DFT results

With HSE06, we obtain for a substitutional Mg dopant (MgSi) in silicon (charge 0, spin 1, about C3v symmetry, nucleus: Mg with 4 Si at 2.49 to 2.61 Å, part of the defect, 2.58 Å from the atom with the most spin) (remark: the isotropic part lacks core polarization) an isotropic part of the ²⁵Mg hyperfine tensor of 4.74 MHz and a ²⁵Mg axial hyperfine parameter b (A∥ = a + 2b) of 1.67 MHz.
Calculations on the aqueous [CrF4(OH)(H2O)]²⁻ ion (spin-3/2 octahedral complex) with B3LYP-D4/C-PCM with no outer waters yield a d(O–H) of the most positively charged hydrogen of 0.971 Å, a ZPE of 116.0 kJ/mol and a coordination number of chromium of 6.
Calculations on a Hf atom (bonded to 5 O at 2.03 to 2.35 Å and 1 Al at 3.03 Å; bonded to the added O; 2.6 Å into the monoclinic HfO2(001) from the electrode's outer plane) at interstitial O (2.1 Å into the monoclinic HfO2(001) from the electrode's outer plane) in a stack of m-phase HfO2(001) contacted on both sides by Ti3AlC(001) with LAK ΔSCF on r2SCAN geometries (remark: atoms' shifts narrowly missed their lab check; one small model of the interface; includes a wider rearrangement of the stack; the stack's own moments are left out; without the defect, a final state screened by an electron from the metal, up to 1 eV under the poorly screened one; a final state screened by an electron from the metal, up to 1 eV under the poorly screened one; the frozen core made Hf's shifts 21% too large in test molecules) yield a Hf 4f CLS vs. the same atom with the defect absent of 0.11 eV.
With r2SCAN+rVV10, we obtain for Si(OEt)4 adsorbed on bare monoclinic ZrO2(-111) (non-dissociative adsorption, θ = 0.75 nm⁻²) a distortion energy of the surface on adsorption of 0.54 eV, an E_def(adsorbate) of 2.73 eV, an adsorbate-slab interaction energy, excluding deformation energies of -6.45 eV and a nonlocal correlation contribution to the adsorption energy (dispersion) of -0.90 eV.
With r2SCAN+rVV10, we obtain for one Ar atom in carbon-bridged OSG (SiCOH) with bridging CH2:O = 1:3 (model Si32C16O48H32) (lowest-energy site in one cell, centered 2.75 Å from the nearest atom of the pristine glass, shortest contact Ar–H 2.84 Å) (remark: not checked against measurements; the glass is a bond-switching model) a solution energy (relative to the free gas, negative if bound) of -0.27 eV and a vibrational zero-point contribution to the solution energy E_sol of 0.01 eV.
With HSE06 on r2SCAN geometries, we obtain for an H atom (neighbours Zn at 1.67 Å (which has 3 O), Zn at 1.78 Å (4 O); nearest O at 2.46 and 2.71 Å) at interstitial H (charge 0; as H on metal; nearest metals Zn at 1.7 Å, Zn at 1.8 Å, Zn at 3.1 Å, Zn at 3.3 Å and Ga at 3.3 Å) in amorphous Ga-Zn oxide (Ga:Zn = 1:5) (remark: a learned potential made the glass; the structure isn't a minimum in HSE06; this form is never the stable one in HSE06) a s-like net spin within the atom's PAW radius of 0.122 electrons.
Calculations on Cu(110) with one Cu atom 2.5 Å below the surface replaced by In with rev-vdW-DF2 (remark: this method missed its lab check on pure metals) yield a substitution energy of In for Cu (In referenced to gas-phase InH3 minus 3/2 H2, Cu to solid Cu) of -1.69 eV and an energy of the impurity at this site relative to the same kind of site 3.7 Å deep (negative means more stable here) of 0.02 eV.
Calculations on dissociative electron ionisation of an isolated RhH(CO) molecule into RhH⁺, neutral CO and 2 outgoing electrons with PBE0-D3(BJ)//ωB97X-D3(BJ) (remark: not checked against measurements) yield a 0 K thermochemical threshold energy of 10.63 eV.
Calculations on the reaction Al-O + H2S → Al-SH + H-O of one molecule with one Al-O bond in amorphous-phase Al2O3 (single typical site: bond length 1.82 Å, Al under attack with 5 O neighbors, departing O with 3 Al neighbors and angles to the bond of 118° and 132°) with r2SCAN+rVV10 (remark: this method missed its lab check on reaction energies; a learned potential made the glass; other bonds change too; the search is unsure in glasses with a metal; the attacked bond doesn't fully break; includes a lasting rearrangement of the glass) yield a ΔG_rxn (25 °C, each gas at 1 bar) of 3.68 eV, a ΔG_rxn (400 °C, each gas at 1 bar) of 4.39 eV and a ΔG_rxn (900 °C, each gas at 1 bar) of 5.30 eV.
With r2SCAN+rVV10, we obtain for ZrO2 (polar orthorhombic Pca2₁) doped with Sb on 12.5% of the cation sublattice and charge-balanced by vacancies on 3.12% of O sites (stress-free, Zr28Sb4O62 SQS supercell, one configuration) (remark: not checked against measurements) a unit-cell parameter a of 5.341 Å, a unit-cell edge b of 5.091 Å and a unit-cell dimension along the c axis of 5.112 Å.
Calculations on an O atom (bonded to C; one of 4 alike) of intact adsorbed Mo(CO)6 on bare NiAl(110) (coverage 1.08 per nm²) with r2SCAN ΔSCF on r2SCAN+rVV10 geometries (remark: not checked against measurements; at best metastable, as a reacted form is lower) yield an O 1s binding energy plus the adsorbate-free surface's work function, minus the 1s binding energy of O bonded to C in gaseous hexacarbonylmolybdenum of -2.22 eV, an initial-state part of the O 1s shift (relative to O bonded to C in gaseous hexacarbonylmolybdenum, after adding the adsorbate-free surface's work function) of 0.20 eV and a final-state (screening) part of the O 1s shift (relative to O bonded to C in gaseous hexacarbonylmolybdenum, after adding the adsorbate-free surface's work function) of -2.42 eV.
With scalar-relativistic Hartree-Fock, we obtain for an isolated Fe⁰–I⁰ atom pair (b = 0 trajectory on the lowest electronic state found, as a function of relative translational energy) (remark: not checked against measurements) a classical turning point at 1 eV of 2.021 Å, a classical turning point at 3 eV of 1.912 Å, a classical turning point at 10 eV of 1.692 Å, a classical turning point at 30 eV of 1.426 Å, a classical turning point at 100 eV of 1.128 Å and a classical turning point at 300 eV of 0.873 Å.